Formula, Space group, Method, Average volume per atom [Å^3/atom]
H1 In1 Ti3, P6₃/mmc, PBEsol, 14